LaRu₂P₂ (space group I4/mmm, no. 139), (101) surface plane, 7.5 Å thin film; DFT (PBEsol); surface energy 1.76 J/m²
ScCoTe (space group F-43m), (110) surface, 10.7 Å film; PET-OMat-S (machine-learned potential); surface energy 1.07 J/m²
hexagonal InGaO3 (space group P63/mmc), (10-10) surface, 8.6 Å film; DFT (PBEsol); surface energy 1.07 J/m²
pyrite-type MgF₂, (001) surface plane, 5.0 Å thin film; DFT (PBEsol) (remark: doubtful: it includes the strain energy of another functional's geometry); surface energy 0.76 J/m²
In₂GaSb₂As (space group Cm, no. 8), (010) surface plane, 6.7 Å thin film; r²SCAN+D4 (remark: doubtful: it includes the strain energy of another functional's geometry); surface energy 0.61 J/m²
WZ GaAs, (101̄0) surface plane, 13.8 Å thin film; Tersoff (force field); surface energy 0.80 J/m² [expt.: GaAs (zinc-blende, F-43m): surface energy = 0.86 J/m² ((110) face)]
hcp Li (space group P6₃/mmc, no. 194), (0001) surface plane, 5.0 Å thin film; PET-OMat-S (machine-learned potential); surface energy 0.46 J/m²
FeB-type YNi, (010) surface plane, 6.1 Å thin film; DFT (PBEsol); surface energy 1.44 J/m²
Mg₃Zn₂O₅ (space group C2/m, no. 12), (100) surface plane, 17.5 Å thin film; rigid-ion Morse (force field); surface energy 2.77 J/m²
ZrP2 (space group Pnma), (010) surface, 5.3 Å film; optB88-vdW (remark: doubtful: it includes the strain energy of another functional's geometry); surface energy 1.46 J/m²
AlN (space group F4̄3m, no. 216), (110) surface plane, 7.7 Å thin film; DFT (PBE) (remark: doubtful: it includes the strain energy of another functional's geometry); surface energy 2.26 J/m²
Ba₂YTaO₆ (space group Fm3̄m, no. 225), (110) surface plane, 6.0 Å thin film; DFT (PBE); surface energy 1.21 J/m²